Computed values

compound	space group	theory	shear modulus [GPa]	Young's modulus (Y) [GPa]
Rb₂ZnBeFeTe₄	I222	r2SCAN+rVV10	12	31